Task: estimate the HSE06 result for Hf on Al's site next to Mg on Al's site in theta-Al2O3 (C2/m) (charge -1, spin 1/2, on the Al site with 6 O at a mean 1.93 Å and the Al site with 6 O at a mean 1.93 Å, about C1 symmetry, nucleus: O with 3 Al at 1.78 to 1.83 Å, 3.18 Å from the atom with the most spin).
Answer: ¹⁷O Fermi contact term -101 MHz, anisotropic ¹⁷O hyperfine coupling constant b (A∥ = a + 2b) -9.39 MHz, e²qQ/h for ¹⁷O 3.52 MHz, EFG asymmetry parameter η 0.19, site spin magnetisation (Voronoi-cell integration) 0.080 electrons and PAW-sphere s spin population of the atom 0.011 electrons

Q: What does r2SCAN on HSE06 geometries give for F on O's site next to N on O's site in HfO2 (Pca21) (charge -1, spin 1/2, on the O site with 3 Hf at a mean 2.10 Å and the O site with 4 Hf at a mean 2.18 Å, about C1 symmetry, nucleus: O with 4 Hf at 2.11 to 2.21 Å, 2.14 Å from the atom with the most spin) (remark: this charge is never the stable one; the electron may be partly the host's own; in a test radical the isotropic part was over 25% off the all-electron value)?
A: The ¹⁷O Fermi contact term is -15.5 MHz and the anisotropic ¹⁷O hyperfine coupling constant b (A∥ = a + 2b) is -7.36 MHz.

Q: What does PBEsol on HSE06 geometries give for the complex formed by Ta at the Hf position and Al at the Zr position (Ta_Hf–Al_Zr) in ordered Hf0.5Zr0.5O2 (No. 7) (polar orthorhombic phase, Hf and Zr in alternate (001) planes, charge -1, spin 1/2, about C1 symmetry, nucleus: O with 2 Zr at 2.10 to 2.22 Å, 1 Ta at 2.16 Å and 1 Hf at 2.25 Å, 2.16 Å from the atom with the most spin)?
A: The ¹⁷O Fermi contact term is 0.63 MHz, the anisotropic ¹⁷O hyperfine coupling constant b (A∥ = a + 2b) is -4.13 MHz, the e²qQ/h for ¹⁷O is -1.88 MHz and the site spin magnetisation (Voronoi-cell integration) is 0.040 electrons.

Task: estimate the r2SCAN on HSE06 geometries result for Os at the In position (Os_In) in cubic In2O3 (charge +2, spin 3/2, on the In site with 6 O at a mean 2.18 Å, about S6 symmetry, nucleus: O with 4 In at 2.11 to 2.25 Å, 4.01 Å from the atom with the most spin, mean of 6 alike) (remark: in a test radical the isotropic part was over 25% off the all-electron value).
Answer: ¹⁷O Fermi contact term -0.74 MHz and anisotropic ¹⁷O hyperfine coupling constant b (A∥ = a + 2b) -0.27 MHz

Task: estimate the HSE06 result for Ir at the Ge position (Ir_Ge) in rutile GeO2 (No. 136) (charge +1, spin 1, about D2h symmetry, nucleus: O with 2 Ge at 1.91 Å and 1 Ir at 1.92 Å, 1.92 Å from the atom with the most spin, mean of 2 alike).
Answer: ¹⁷O Fermi contact term -3.35 MHz, anisotropic ¹⁷O hyperfine coupling constant b (A∥ = a + 2b) -7.80 MHz, e²qQ/h for ¹⁷O 7.02 MHz, EFG asymmetry parameter η 0.45, site spin magnetisation (Voronoi-cell integration) 0.123 electrons and PAW-sphere s spin population of the atom 0.001 electrons

Q: What does PBEsol on HSE06 geometries give for the complex formed by an Y vacancy and Hf at the Y position (V_Y–Hf_Y) in C-type Y2O3 (charge -1, spin 1/2, on the Y site with 6 O at a mean 2.28 Å and the Y site with 6 O at a mean 2.28 Å, about C1 symmetry, nucleus: O with 4 Y at 2.26 to 2.33 Å, 2.79 Å from the atom with the most spin) (remark: this charge is never the stable one)?
A: The ¹⁷O Fermi contact term is -4.82 MHz, the anisotropic ¹⁷O hyperfine coupling constant b (A∥ = a + 2b) is -11.7 MHz, the e²qQ/h for ¹⁷O is -1.63 MHz and the site spin magnetisation (Voronoi-cell integration) is 0.077 electrons.

Q: What does PBEsol on HSE06 geometries give for Co at the Zr position (Co_Zr) in monoclinic ZrO2 (charge 0, spin 5/2, about C1 symmetry, nucleus: O with 3 Zr at 2.13 to 2.30 Å and 1 Co at 2.15 Å, 2.15 Å from the atom with the most spin)?
A: The ¹⁷O Fermi contact term is -8.31 MHz, the anisotropic ¹⁷O hyperfine coupling constant b (A∥ = a + 2b) is -2.79 MHz, the e²qQ/h for ¹⁷O is -1.67 MHz and the site spin magnetisation (Voronoi-cell integration) is 0.122 electrons.

Task: estimate the PBEsol on HSE06 geometries result for Mg on Si's site next to interstitial Cu in α-quartz SiO2 (P3221) (charge +2, spin 3/2, about C1 symmetry, nucleus: O with 1 Si at 1.63 Å, 1 Cu at 1.85 Å and 1 Mg at 1.92 Å, 3.13 Å from the atom with the most spin).
Answer: ¹⁷O Fermi contact term -7.72 MHz, anisotropic ¹⁷O hyperfine coupling constant b (A∥ = a + 2b) -5.90 MHz, e²qQ/h for ¹⁷O 3.72 MHz and site spin magnetisation (Voronoi-cell integration) 0.169 electrons

Q: What does PBEsol on HSE06 geometries give for Li on Zn's site next to Zn on Ga's site in InGaZnO4 (P2/m) (Ga and Zn ordered in rows, charge -1, spin 1/2, about C1 symmetry, nucleus: O with 1 Li at 1.95 Å and 2 Zn at 1.97 to 2.01 Å, with the most spin)?
A: The ¹⁷O Fermi contact term is -26.9 MHz, the anisotropic ¹⁷O hyperfine coupling constant b (A∥ = a + 2b) is -95.2 MHz, the e²qQ/h for ¹⁷O is -10.2 MHz and the site spin magnetisation (Voronoi-cell integration) is 0.647 electrons.

Q: What does DD-PBE0 on HSE06 geometries give for the complex formed by Li at the Zn position and Ag at the Zn position (Li_Zn–Ag_Zn) in ZnO (charge -1, spin 1/2, about Cs symmetry, nucleus: O with 1 Li at 1.92 Å and 3 Zn at 1.93 Å, 4.6 Å from the atom with the most spin)?
A: The ¹⁷O Fermi contact term is -1.51 MHz, the anisotropic ¹⁷O hyperfine coupling constant b (A∥ = a + 2b) is -1.46 MHz, the e²qQ/h for ¹⁷O is 3.10 MHz and the site spin magnetisation (Voronoi-cell integration) is 0.008 electrons.

Q: What does r2SCAN on HSE06 geometries give for the complex formed by Fe at the Ga position and Cl at the O position (Fe_Ga–Cl_O) in monoclinic Ga2O3 (charge +1, spin 5/2, on the O site with 3 Ga at a mean 1.91 Å and the Ga site with 6 O at a mean 2.00 Å, about C1 symmetry, nucleus: O with 2 Ga at 1.84 to 1.95 Å and 1 Fe at 1.95 Å, 1.95 Å from the atom with the most spin) (remark: in a test radical the isotropic part was over 25% off the all-electron value)?
A: The ¹⁷O Fermi contact term is -17.0 MHz and the anisotropic ¹⁷O hyperfine coupling constant b (A∥ = a + 2b) is -2.72 MHz.

Task: estimate the r2SCAN on HSE06 geometries result for Hg at the Ti position (Hg_Ti) in rutile (TiO2) (charge -1, spin 1/2, about Ci symmetry, nucleus: O with 2 Ti at 1.89 to 1.90 Å and 1 Hg at 2.11 Å, 2.11 Å from the atom with the most spin, mean of 2 alike) (remark: this charge is never the stable one; in a test radical the isotropic part was over 25% off the all-electron value).
Answer: ¹⁷O Fermi contact term -37.2 MHz and anisotropic ¹⁷O hyperfine coupling constant b (A∥ = a + 2b) -11.8 MHz

Q: What does PBEsol on HSE06 geometries give for the complex formed by Hf at the La position and Hf at the La position (Hf_La–Hf_La) in hexagonal La2O3 (No. 164) (charge +1, spin 1/2, about C1 symmetry, nucleus: O with 1 Hf at 2.02 Å and 3 La at 2.46 to 2.72 Å, part of the defect, 2.02 Å from the atom with the most spin) (remark: this charge is never the stable one)?
A: The ¹⁷O Fermi contact term is -8.54 MHz, the anisotropic ¹⁷O hyperfine coupling constant b (A∥ = a + 2b) is -1.00 MHz, the e²qQ/h for ¹⁷O is 0.89 MHz and the site spin magnetisation (Voronoi-cell integration) is 0.010 electrons.

Q: What does HSE06 give for Cu at the Hf position (Cu_Hf) in HfSiO4 (No. 141) (charge -1, spin 1, about C2v symmetry, nucleus: O with 1 Si at 1.63 Å, 1 Cu at 1.99 Å and 1 Hf at 2.26 Å, 1.99 Å from the atom with the most spin, mean of 2 alike)?
A: The ¹⁷O Fermi contact term is -35.0 MHz, the anisotropic ¹⁷O hyperfine coupling constant b (A∥ = a + 2b) is -9.63 MHz, the e²qQ/h for ¹⁷O is 4.70 MHz, the EFG asymmetry parameter η is 0.84, the site spin magnetisation (Voronoi-cell integration) is 0.108 electrons and the PAW-sphere s spin population of the atom is 0.009 electrons.

Task: estimate the HSE06 result for the complex formed by Ti at the Mg position and B at the Mg position (Ti_Mg–B_Mg) in MgO (charge +1, spin 1, about C1 symmetry, nucleus: O with 5 Mg at 2.05 to 2.13 Å and 1 Ti at 2.20 Å, 2.2 Å from the atom with the most spin).
Answer: ¹⁷O Fermi contact term 1.05 MHz, anisotropic ¹⁷O hyperfine coupling constant b (A∥ = a + 2b) 1.38 MHz, e²qQ/h for ¹⁷O -0.43 MHz, EFG asymmetry parameter η 0.53, site spin magnetisation (Voronoi-cell integration) 0.045 electrons and local p-channel spin population (PAW-sphere projection) 0.011 electrons

Task: estimate the DD-PBE0 on HSE06 geometries result for the complex formed by a Si vacancy and an O vacancy (V_Si–V_O) in zircon (ZrSiO4) (charge -3, spin 1/2, about Cs symmetry, nucleus: O with 1 Si at 1.62 Å and 2 Zr at 2.15 to 2.25 Å, 2.15 Å from the atom with the most spin).
Answer: ¹⁷O Fermi contact term -33.9 MHz, anisotropic ¹⁷O hyperfine coupling constant b (A∥ = a + 2b) -1.63 MHz, e²qQ/h for ¹⁷O -2.72 MHz and site spin magnetisation (Voronoi-cell integration) 0.019 electrons